First-principles data

compound	space group	system	method	remark	result
two-atom system of uncharged Ne and K in free space	-	lowest electronic state found, unrestricted calculation	scalar-relativistic r2SCAN	-	S² expectation value at an internuclear distance of 0.9 Å 0.75; S² expectation value at an internuclear distance of 1 Å 0.75; S² expectation value at an internuclear distance of 1.1 Å 0.75; S² expectation value at an internuclear distance of 1.2 Å 0.75; S² expectation value at an internuclear distance of 1.3 Å 0.75; S² expectation value at an internuclear distance of 1.4 Å 0.75
Si-substituted InP (F-43m, 3.12% Si occupancy on the In site, 6.1×10²⁰ cm⁻³)	-	neutral dopants in a periodic supercell, undoped r2SCAN+rVV10 lattice parameters	r2SCAN	not checked against measurements	spin-orbit-induced change in the band-filling energy E_F − E_c of the undoped host at equivalent rigid-band electron doping -0.003 eV
fluorinated β-Ga2O3(010), with 2.9 terminal F and 8.7 bridging F per nm²	-	surface O atom (bonded to 4 Ga; 2.9 Å below the surface's top heavy atom; one of 4 alike)	r2SCAN on r2SCAN+rVV10 geometries	the surface is metastable, as it has a lower form	Bader atomic charge q(O) in the electronic ground state -1.29 e; QTAIM charge of O in the presence of the core hole, including the hole's charge -0.80 e
bulk solid SnF4	I4/mmm	etch reaction SnF4(s) + 4 CH4(g) → Sn(CH3)4(g) + 4 HF(g)	ωB97M-V//r2SCAN+rVV10	only r2SCAN+rVV10 has a lab check's verdict	overall ΔE per removed atom 4.89 eV
fragmentation of adsorbed SiI3CH2CHCH2 into CH2CHCH2 and SiI3 adspecies on Si-terminated NiSi2(111)	-	-	rev-vdW-DF2	this method missed its lab check; only an estimate, as no saddle converged	activation energy (E_a) relative to the adsorbed reactant state 1.11 eV; saddle-point energy with respect to the gaseous reactant -0.20 eV
a-InGaO (In:Ga = 1:1)	-	In atom (bonded to 7 O; to 6 O without the defect; 3.56 Å from the defect) at an O vacancy holding one H (charge -1; as H on metal; the missing O was bonded to 3 In and 1 Ga; nearest metals Ga at 1.7 Å, In at 1.8 Å, In at 2.5 Å, Ga at 3.6 Å and Ga at 3.7 Å)	r2SCAN	such values missed their lab check, which had only other elements; a learned potential made the glass; metals trap two of the electrons, and in HSE06 such forms are almost never as stable as charge +1	quadrupole coupling constant C_Q of ¹¹⁵In 221 MHz; quadrupolar asymmetry parameter η_Q 0.67
an isolated pair of neutral Br and Cd atoms	-	lowest electronic state found, relative to the separate atoms	scalar-relativistic ωB97M-V	not checked against measurements	interaction energy ΔE_int at 0.7 Å 827.2 eV; interaction energy ΔE_int at 0.8 Å 508.8 eV; interaction energy ΔE_int at 0.9 Å 311.2 eV; interaction energy ΔE_int at 1 Å 192.0 eV; interaction energy ΔE_int at 1.1 Å 121.1 eV; interaction energy ΔE_int at 1.2 Å 77.87 eV
C15 Al2Sr	-	r2SCAN-optimized geometry	HSE06	-	v_F (Fermi-surface average) 8.60 ×10⁵ m/s
dimerized Si(100)-(2×1) surface saturated with one H atom per dimer atom	-	acetic acid adsorbed, 1.18 nm² supercell	transition-state theory on r2SCAN+rVV10	not checked against measurements	decadic logarithm of the molecular desorption rate constant in s⁻¹ at 150 °C 12.8
cubic indium(III) oxide	-	C replacing O, q = +4, C displaced from the lattice site on relaxation, similar to a vacancy–interstitial complex	r2SCAN	rough, as an atom is too loosely held to be harmonic	C–In bond-stretching force constant (5th closest In atom among the neighbours of C and of its original site) 0.2 eV/Å²
aqueous conversion of [La(H2PO4)(H2O)8]²⁺ (tricapped trigonal prismatic, singlet, ligand bound by 1 phosphoryl O, protonated at phosphoryl O ×2) to [La(H2PO4)(H2O)7]²⁺ (square antiprismatic, singlet, ligand bound by 1 phosphoryl O, protonated at phosphoryl O ×2)	-	balanced by liquid water; ligand, in any protonation state: phosphate	ωB97M-V/SMD//B3LYP-D4 with no outer waters	not checked against measurements	standard-state Gibbs free energy change (25 °C) -1.2 kJ mol⁻¹
indium gallium zinc oxide (ZnInGaO4)	R3m	Fe replacing In, ordered supercell, q = 0, 5 unpaired spins, defect density 1e20 cm⁻³	PBEsol (partly with r2SCAN force constants) + T-matrix and Boltzmann transport	the same calculation in r2SCAN missed its lab check; leaves out scattering by the defect's spin or reorientation; the real, disordered material conducts heat much less well	in-plane (⊥ c) lattice thermal conductivity at 300 K 24.1 W/m·K; c-axis lattice thermal conductivity κ_L at 300 K 17.9 W/m·K
NMe3 adsorbed on amorphous SiO2 with 4.1 OH per nm²	-	coverage 0.69 per nm², reacted: C3H10N (with H from the surface, unbound)	RPBE-D3//r2SCAN+rVV10	the same calculation in r2SCAN+rVV10 missed its lab check; one small patch, and a learned potential made the glass; the surface is metastable, as it has a lower form; other products may be lower	reactive chemisorption energy, gas-phase reference (negative = exothermic) -1.24 eV
gaseous [NbBr5]2	-	-	PBE0-D3(BJ)	-	min. d(Nb-Br) (central atom–ligand) 2.412 angstrom; upper end of the range of central Nb to ligand Br distances 2.715 angstrom; IAO atomic charge at the Nb center 1.05 e; Bader charge of the central Nb atom 2.19 e; M···M distance (M = central atom) 4.191 angstrom
gas-phase reaction ZrCl2(OiPr)2 → ZrCl(OiPr)2 + Cl	-	-	PBE0-D3(BJ)	-	d(Zr-Cl) to the leaving ligand in the reactant 2.373 angstrom; sum of Wiberg-Mayer bond orders to the leaving ligand 0.90; relaxed force constant (1/compliance constant) of the scissile bond 210 N/m; net charge on the dissociating ligand in the undissociated reactant from Bader analysis -0.68 e; electronic dissociation energy to frozen fragments 525 kJ mol⁻¹
gas-phase reaction Zn(NEtMe)2 + H2S → Zn(NEtMe)(SH) + HNEtMe	-	-	r2SCAN-D4//PBE0-D3(BJ)	not checked against measurements; the reactants first form a complex; the barrier from the reactants' complex may be much higher	ΔH‡ (298 K), one step, relative to separated reactants -24.7 kJ mol⁻¹
the fourth transition state in the aqueous cleavage of the Ge-Sn bond of Ge(OH)3-SnH3 (a cluster model of GeSn) by F⁻	-	3 further explicit waters, etchant at 1 mol/L, associative path; at this point: H transfer	ωB97M-V/SMD//B3LYP-D4	-	central Ge atomic charge (IAO) 1.76 e; IAO charge on the leaving Sn 0.17 e
solid Cu(C4H2Cl6N3)2 (C4H2Cl6N3 has SMILES N=C(N=C([NH-])C(Cl)(Cl)Cl)C(Cl)(Cl)Cl)	-	molecular crystal, space group P-1, 1 formula unit per primitive cell	r2SCAN+rVV10//rev-vdW-DF2	the same calculation in rev-vdW-DF2 missed its lab check on differences between like compounds; melting and decomposition are ignored; a very soft mode may overstate the entropy and pressure	decadic logarithm of the saturation pressure p_sat in Pa at 25 °C -12.2; decadic logarithm of the saturation pressure p_sat in Pa at 200 °C -0.6; decadic logarithm of the saturation pressure p_sat in Pa at 250 °C 1.2; decadic logarithm of the saturation pressure p_sat in Pa at 300 °C 2.8; temperature for a sublimation pressure of 1 Torr 551 K
unsupported (001) nanosheet comprising 6 cationic layers of orthorhombic Pca21-Hf0.5Zr0.5O2	-	polar axis c, Hf and Zr in alternate planes, 1×2 cell, with 2 × (OH⁻ added on the positive face and H⁺ added on the negative face), doped with 2 N for O and 1 O vacancy per 53 Å² cell, dopants in the outermost cation layer at the polarization's negative face	r2SCAN+rVV10	this method missed its lab check; includes a lasting rearrangement of the host; includes the doped film's leaving its phase with the dopants in the middle	ΔE_seg referenced to the centre of the slab (negative favours segregation) -0.733 eV per N
amorphous Si3N4 with 4.3 NH2 and 4.3 NH per nm²	-	reaction N-H* + Ru(tmm)(CO)3 → N-Ru(CO)3(tmm·H)* (Ru(tmm)(CO)3 = tricarbonyl(trimethylenemethane)ruthenium), 1.16 nm² cell	HSE06-D3(BJ)//r2SCAN+rVV10	r2SCAN+rVV10 missed its lab check on barriers; its edge-sharing tetrahedra may be unusually reactive; one patch of a glass that a learned potential made; the adsorbed and transition states count from slightly different forms of the surface; the reference surface relaxed to a lower form; the saddle may be that of another motion; the slab has a lower form	E_TS − E_IS, with the adsorbed state as initial state (IS) 1.11 eV
amorphous indium gallium zinc oxide (In:Ga:Zn = 1:1:2 in atomic ratio) with interstitial hydrogen	-	number of atoms: 162, sample index: 3, Fermi level: CBM, reference: ½H2	DD-PBE0	a learned potential made the glass; the activation energy is too high, to judge by measurements	ΔE_f(min) + ΔE_m(long-range) for charge state +1 0.57 eV
SiCl2CH2CHCH2(ads) → CH2CHCH2(ads) + SiCl2(ads) on RhSi(011) with Si termination, MnP structure type, axes b < a < c	-	-	RPBE//rev-vdW-DF2	not checked against measurements	Δ_rE for separately adsorbed species -0.40 eV
alpha-Al2O3	R-3c	P on O's site, net spin 0 μB at charge +5 and 1 μB at charge +4	DD-r2SCAN	it has rearranged away from the named sites; an unsure charge correction	transition level (5+/4+) above E_v 3.11 eV; transition level (5+/4+) below E_c 7.04 eV
2H-molybdenum disulphide	P63/mmc	defect pair of N replacing S and Ta replacing Mo, 2H polytype, at the measured lattice, charge 0, Cs symmetry, local vibrational mode: the 3rd highest of 4	r2SCAN	-	KE(defect N)/KE(mode) 0.93; kinetic energy fraction of the mode localized on a Mo neighbor at 2.00 Å from the defect N 0.03; kinetic energy fraction of the mode localized on a Mo neighbor at 1.99 Å from the defect N 0.02; angle of the mode eigenvector to the crystallographic c axis at the defect's nitrogen atom 87 deg